{"formula": "ordered Ta₀.₅Nb₂.₅Ru", "sg": "I4/mmm, no. 139", "xc": "LDA (VWN)", "calculated energy band gap [eV]": 0.00}